First-principles data

Within ωB97M-V//r2SCAN+rVV10, the reaction H2(g) + Cl* → H* + HCl(g) (exchange with a surface group; the two bonds swap partners) at a surface Si atom on Si$_{0.5}$Ge$_{0.5}$(001)-2×1 with Cl surface coverage, in-plane lattice constant fixed to that of Si (ε = −2.0%) (periodic surface cell, 2.36 nm²) (remark: not checked against measurements; one random arrangement of the alloy) is found to have a barrier height referenced to the adsorbed state of 2.07 eV, a relative energy of the transition state (zero = separated reactants) of 2.02 eV and a reverse reaction barrier relative to the adsorbed product state of 1.48 eV.
Within ωB97M-V//r2SCAN+rVV10 with a CCSD(T) cluster correction, the etch step (*O)2SiF2 + HF(g) → (*O)SiF3 + *OH (HF breaking the Si-O back bond, with a neighbouring group of the surface as the proton's relay; once the site has reacted with 1 HF) on α-cristobalite SiO2(101) with 4.9 single silanols per nm² (1.63 nm² cell) (remark: r2SCAN+rVV10 missed its lab check on barriers) is found to have an E(TS) − E(adsorbed state) of 1.77 eV, an apparent activation barrier relative to the separated reactants of 1.26 eV and a reverse activation barrier, E$_{a}$,rev of 1.66 eV.
Within HSE06 on r2SCAN geometries, an O atom (bonded to 3 In and 1 Ga; 2.78 Å from the defect) at an O vacancy holding one H (charge -1; as H on metal; the missing O was bonded to 2 In and 1 Ga; nearest metals Ga at 1.7 Å, In at 2.1 Å, Zn at 2.7 Å, In at 3.4 Å and Zn at 3.5 Å) in a-InGaZnO (In:Ga:Zn = 4:2:3) (remark: such values missed their lab check; a learned potential made the glass; it may ionize in a larger cell; metals trap two of the electrons, and in HSE06 such forms are almost never as stable as charge +1; includes a lasting rearrangement of the glass) is found to have a nuclear quadrupole coupling constant C_Q of ¹⁷O of -2.23 MHz.
A hydroxyl's O at interstitial H (charge -1; with two electrons trapped on metals) in melt-quenched amorphous InGaZnO$_{4}$ (quench rate 270 K/ps) was studied in r2SCAN (remark: such values missed their lab check; a learned potential made the glass; some sites may ionize in a larger cell; some sites aren't minima in HSE06; most sites include a lasting rearrangement of the glass; most sites are probably less stable than at charge +1), where its 5-site mean of the magnitude of C_Q = eQV_zz/h for O-17 bound to 2 In and 1 Zn equals 4.97 MHz, its 3-site mean of the magnitude of C_Q = eQV_zz/h for O-17 bound to 1 In and 1 Ga equals 6.38 MHz, its size of the quadrupole coupling C_Q of ¹⁷O (mean over the 4 sites where it's bonded to 1 In, 1 Ga and 1 Zn) equals 6.06 MHz and its 4-site mean of the magnitude of C_Q = eQV_zz/h for O-17 bound to 1 In and 2 Zn equals 5.67 MHz.
The reaction HfCp(NMe2)3 → C11H22HfN3* + H* (by C-H scission; HfCp(NMe2)3 = (cyclopentadienyl)tris(dimethylamido)hafnium) at a full inhibitor layer of C6H6 (bound by C6H6 → C6H5* + ½ H2; 2.7 per nm²), less one molecule per cell, on clean (110) surface of tungsten (10 Pa gas pressure, 1.48 nm² cell) was studied in transition-state theory on r2SCAN+rVV10 (remark: not checked against measurements; with estimated vibrations), where its Arrhenius activation energy of the reaction from the adsorbed state at 250 °C equals 1.43 eV, its log10(A / s⁻¹) for the reaction from the adsorbed state at 250 °C equals 13.1, its log10[k(250 °C)/s⁻¹] for the adsorbed precursor state reacting equals -0.7, its log10(k$_{rev}$/s⁻¹) at 250 °C equals -0.1 and its log10 of the reactive uptake coefficient at 250 °C equals -2.8.
Within PBEsol ΔSCF on r2SCAN+rVV10 geometries, a surface Si atom (bonded to 2 Si, and to O of the adsorbate; 0.5 Å below the adsorbate-free surface's top heavy atom) beside reacted N2O (split into N2 (with no bond to the surface) and O (on Si)) on clean Si(100)-p(2×2) with buckled dimers (coverage 0.85 × 10¹⁴ cm⁻²) (remark: other products may be lower; less sure, as electrons probably drifted into a level that the hole pulls down) is found to have a Si 2p3/2 BE (vs. E$_{vac}$ of the adsorbate-free surface, one-point calibration to experiment) of 105.38 eV and a Si 2p3/2 chemical shift referenced to the substrate's own Si 2p3/2 line of 1.04 eV.
Within HISS, a Pd atom occupying a Hf lattice site in monoclinic HfO$_{2}$ in P2$_{1}$/c, No. 14 (N↑ − N↓ equivalent to 1 μB at q = -1 and 0 μB at q = -2, higher-lying local minimum at q = -2) (remark: a lower electronic state was found; such values missed their lab check) is found to have a vertical optical emission energy, conduction band to defect, charge -1 before capture of 1.56 eV and a vertical photoionisation energy for electron release from charge state -2 of 3.92 eV.
Site-exchange disorder in Al$_{2}$Ti in Cmmm, No. 65 (long-range atomic order -0.01, ordered limit 1, random limit 0) was studied in PBEsol, where its shortest Ti–Ti distance equals 2.66 Å, its shortest Ti–Al distance equals 2.67 Å and its shortest Al–Al distance equals 2.68 Å.
Within PBE0-D4//rev-vdW-DF2, solid Ti(C18H24N2)(NMe2)2 (C18H24N2 has SMILES CC1(C)CC(C)(C)CC(c2ccc[n-]2)(c2ccc[n-]2)C1) (molecular crystal in the P21/c structure, primitive cell of 4 formula units) (remark: the same calculation in rev-vdW-DF2 missed its lab check on differences between like compounds) is found to have a vibrationless sublimation energy Δ$_{sub}$E at 0 K of 125.5 kJ/mol, a Δ$_{sub}$H at 298 K (approximated by static Δ$_{sub}$E − 2RT) of 120.5 kJ/mol and a van der Waals (D4) contribution to the static-lattice sublimation energy of 136.7 kJ/mol.
interstitial-type H defect near the boundary of non-crystalline SiO$_{2}$ on non-crystalline InGaZnO$_{4}$ (6.0 Å from interface 2 in a-SiO$_{2}$, bonded to 1 O for q = +1 and to 1 Si for q = -1, E$_{F}$ at the VBM of a-InGaZnO$_{4}$, relative to H$_{2}$ molecules) was studied in HISS (remark: one site in one model; not checked against measurements), where its ΔE$_{f}$, charge state 0 equals 2.33 eV.
Within r2SCAN with HSE06 band edges, interstitial Ar in monoclinic ZrO2 in P21/c (in the growth that favours it most, with chemical potentials relative to the elements of 0 eV for Ar) (remark: a lower state may be missing; an unsure finite-size correction; not checked against measurements) is found to have a formation energy E$_{f}$ of the defect with charge +4 for a Fermi level at the top of the valence band of 3.57 eV and a formation energy E$_{f}$ of the defect with charge +3 for a Fermi level at the top of the valence band of 4.00 eV.
Within harmonic transition-state theory on rev-vdW-DF2, the conversion of surface-bound MoOF$_{4}$ and AlH$_{3}$ into surface-bound AlH$_{3}$F and MoOF$_{3}$ on Mo(110) (remark: this method missed its lab check on barriers; a reactant or product has no intact minimum; further bonds break past the saddle) is found to have a log10(k$_{f}$/s⁻¹) at 200 °C, per site at unit coverages of 8.4, a log10(k$_{f}$/s⁻¹) at 300 °C, per site at unit coverages of 9.2 and a log10(k$_{f}$/s⁻¹) at 400 °C, per site at unit coverages of 9.7.
Within PBE0-D3(BJ)//ωB97X-D3(BJ), F⁺ fragment ion production via e⁻ + MoFCl$_{3}$ → MoCl$_{3}$ + F⁺ + 2e⁻ in the gas phase (remark: not checked against measurements) is found to have a 0 K thermochemical limit for the reaction of 21.99 eV.
Within RPBE on r2SCAN geometries, vacancy-assisted Ge migration in AlNi in Pm$\bar{3}$m, No. 221 (Al-site substitutional–vacancy pair, vacancy also on the Al site) (remark: not checked against measurements; an upper bound; activation energies built on it missed their lab check) is found to have a migration energy for three-dimensional diffusion of 1.75 eV and an E$_{saddle}$,max (solute hops) − E$_{min}$ (solute–vacancy pair) of 1.25 eV.
The (111) ISF in SZn in F$\bar{4}$3m, No. 216 (ε$_{∥}$ = +2% (biaxial, in-plane, tension positive)) was studied in LDA on r2SCAN geometries, where its electron potential energy discontinuity at the fault, positive if higher on the cation-face side equals 0.032 eV.
Within transition-state theory on optB88-vdW//r2SCAN+rVV10, the reaction HfCp2Cl2 → Hf(C5H5)Cl2* + C5H5* (HfCp2Cl2 = dichlorobis(cyclopentadienyl)hafnium) on clean (111) surface of platinum (10 Pa gas pressure, 1.07 nm² cell) (remark: r2SCAN+rVV10 missed its lab check on sticking probabilities; a lower, reacted state exists; its electronic state is in doubt; the saddle covers only part of the step; the saddle may be that of another motion; with estimated vibrations) is found to have a common logarithm of the net per-site reaction rate in s⁻¹ at 150 °C, competition from other reactions ignored of 4.1, a common logarithm of the net per-site reaction rate in s⁻¹ at 250 °C, competition from other reactions ignored of 4.1, a common logarithm of the net per-site reaction rate in s⁻¹ at 350 °C, competition from other reactions ignored of 4.0 and a common logarithm of the net per-site reaction rate in s⁻¹ at 450 °C, competition from other reactions ignored of 3.9.
An O atom (bonded to 4 Zn; 3.41 Å from the defect) at interstitial H (charge +1; as a hydroxyl; nearest metals Zn at 2.3 Å, In at 2.4 Å, In at 2.5 Å, Zn at 2.6 Å and In at 3.0 Å) in a-InGaZnO (In:Ga:Zn = 5:1:6) was studied in r2SCAN (remark: such values missed their lab check; a learned potential made the glass), where its nuclear quadrupole coupling constant C_Q of ¹⁷O equals -1.78 MHz and its EFG asymmetry parameter η equals 0.69.
Within transition-state theory on r2SCAN+rVV10, tricarbonyl(2,3-dimethylbutadiene)ruthenium adsorbed on a full inhibitor layer of acetylacetone (enol) (bound by Hacac + NH2* → C5H7O2* + NH3; 3.4 per nm²), less one molecule per cell, on a-Si$_{3}$N$_{4}$ surface bearing 4.3 NH$_{2}$ groups and 4.3 NH groups per nm² (10 Pa gas pressure, 1.16 nm² cell) (remark: not checked against measurements; one patch of a glass that a learned potential made; the slab has a lower form; with estimated vibrations) is found to have a lg θ$_{eq}$ for molecular adsorption at 250 °C, with no reactions considered of -7.9.
formerly bare AlN(10$\bar{1}$0) after exchanging 1.1 N per nm² for Br at 3 Br per N (0.93 nm^2 surface supercell) was studied in r2SCAN+rVV10, where its no. of broken back bonds (whole cell) equals 0.0.
the gas-phase ion-pair dissociation e⁻ + SiOI$_{2}$ → SiOI⁺ + I⁻ + e⁻ was studied in CCSD(T)//ωB97X-D3(BJ) (remark: not checked against measurements), where its 0 K thermochemical limit for the reaction equals 8.35 eV.
gaseous La(SH) (name: (sulfanyl)lanthanum) was studied in binary-encounter-Bethe (BEB) theory on Hartree-Fock orbitals with an ωB97M-V threshold (remark: not checked against measurements; its ionization threshold is unsure; Hartree-Fock's electronic state may differ from DFT's; spin-contaminated), where its σ$_{max}$ (total electron-impact ionization) equals 12.6 Å² and its electron energy E$_{max}$ at peak ionization cross section equals 46 eV.
Within ωB97X-D3(BJ), gaseous ScMe⁻ (doublet, anion of: methylscandium) is found to have a Hirshfeld atomic charge of Sc of -0.54 e, a methyl ligand charge (Hirshfeld) of -0.46 e, an unpaired spin population on scandium from Hirshfeld analysis of 0.99 and a sum of Hirshfeld atomic spin populations over the methyl ligand of 0.01.
a single gas-phase pair of neutral Pb and Bi atoms (lowest state found, head-on (180° c.m. scattering), c.m. energies) was studied in scalar-relativistic MP2 (remark: not checked against measurements; lacks spin-orbit coupling, which matters here), where its minimum approach distance at an energy of 1 eV equals 2.148 Å, its minimum approach distance at an energy of 3 eV equals 2.047 Å, its minimum approach distance at an energy of 10 eV equals 1.857 Å, its minimum approach distance at an energy of 30 eV equals 1.625 Å and its minimum approach distance at an energy of 100 eV equals 1.346 Å.
Within ωB97X-D3(BJ), gaseous In(OH2)⁻ (triplet, in loosely held pieces, anion of: aquaindium) is found to have a d(In–O) of 3.734 Å.
Within rev-vdW-DF2, a 5-layer stack of MoS2 in AbA BcB CbC BcB CbC stacking (stacking order: bottom → top, anions: uppercase) (remark: not checked against measurements) is found to have a vdW gap d$_{vdW}$ between layers 1 and 2 from the bottom (atomic plane to atomic plane) of 3.017 Å, a vdW gap d$_{vdW}$ between layers 2 and 3 from the bottom (atomic plane to atomic plane) of 3.041 Å, a vdW gap d$_{vdW}$ between layers 3 and 4 from the bottom (atomic plane to atomic plane) of 3.041 Å and a vdW gap d$_{vdW}$ between layers 4 and 5 from the bottom (atomic plane to atomic plane) of 3.042 Å.
The reaction O-H* + AlMe2(OiPr) → O-AlMe2* + iPrOH (AlMe2(OiPr) = isopropoxodimethylaluminium) at a full inhibitor layer of bis(dimethylamino)dimethylsilane (bound by SiMe2(NMe2)2 + H* → SiC4H12N* + C2H7N; 1.8 per nm²), less one molecule per cell, on OH-terminated amorphous Al$_{2}$O$_{3}$ (7.2 OH nm⁻²) (simulation cell cross-section 1.11 nm²) was studied in rev-vdW-DF2//r2SCAN+rVV10 (remark: not checked against measurements; one patch of a glass that a learned potential made; the slab has a lower form), where its ΔE$_{TS}$ (vs. separated reactants) equals -1.45 eV, its surface reaction barrier starting from the adsorbed state equals 0.75 eV, its shift of the transition-state energy by the inhibitor, inhibited less uninhibited surface, each at its best site equals 0.71 eV, its ΔE, separated reactants → adsorbed products equals -1.86 eV and its overall energy change of reaction from isolated reactants to isolated products equals -0.94 eV.
Within rev-vdW-DF2, the bond scission of adsorbed Ru(C$_{2}$H$_{5}$) that gives Ru(CH$_{3}$CH)* and H* on ruthenium (0001) (remark: this method missed its lab check) is found to have an E$_{TS}$ − E$_{IS}$, with the adsorbed reactant as initial state of 0.42 eV.
Within ωB97M-V/SMD//B3LYP-D4 with 12 explicit outer waters, the [Bi(H$_{2}$O$_{2}$)(OH)(H$_{2}$O)$_{4}$]2+ cation in aqueous media (pentagonal pyramidal, singlet, ligand bound by 1 OH, protonated at O and coordinated O; ligand, in any protonation state: peroxide) is found to have a total charge on the outer waters from IAO population analysis of 0.53 e.
KAu5 in P6/mmm (r2SCAN structure) was studied in HSE06 + Boltzmann transport with a constant relaxation time (remark: the same calculation in r2SCAN missed its lab check on Hall coefficients for a constant mean free path), where its ordinary R$_{H}$ (B ∥ a, B → 0, 295 K) equals -0.704 ×10⁻¹⁰ m³/C, its ordinary weak-field Hall coefficient at 295 K with the field along the c axis (negative for electron-like carriers) equals -3.48 ×10⁻¹⁰ m³/C and its ordinary ⟨R$_{H}$⟩ (295 K, B → 0, orientation average) equals -1.63 ×10⁻¹⁰ m³/C.
Within r2SCAN+rVV10 on rev-vdW-DF2 geometries, an ordered monolayer of the phosphonic acid C10H6F17O3P (R-PO(OH)2 → RPO3* + H2, R = 1H,1H,2H,2H-perfluorodecyl) on pristine (111) facet of Cu (grafting density 2.6 molecules/nm², 1 per simulation cell) (remark: not checked against measurements) is found to have an energy change per molecule on reaction of the gas with the uncoated surface (negative if energy is released) of -1.53 eV and a bare-substrate work function of 4.97 eV.
Within PBEsol, Pca2₁ Hf$_{0.5}$Zr$_{0.5}$O$_{2}$ with 3.12% Ce on the cation sites (zero external stress, one special quasi-random Zr$_{16}$Hf$_{15}$CeO$_{64}$ cell, domain-wall-free switching with interchange of the spacer and polar layers) (remark: the same calculation in r2SCAN+rVV10 missed its lab check; another path to the same state is lower; real films switch at far lower fields) is found to have an ideal coercive field from the steepest point of the switching energy profile, forward of 16.0 MV/cm and a homogeneous-switching coercive field from the path's steepest slope, backward of 16.1 MV/cm.
SiIN(CH$_{3}$)$_{2}$* → SiN(CH$_{3}$)$_{2}$* + I* on the Si-terminated TaSi$_{2}$(10$\bar{1}$2) surface was studied in harmonic transition-state theory on RPBE//rev-vdW-DF2, where its log10(k$_{f}$/s⁻¹) at 200 °C equals 10.5, its log10(k$_{f}$/s⁻¹) at 300 °C equals 10.9 and its log10(k$_{f}$/s⁻¹) at 400 °C equals 11.3.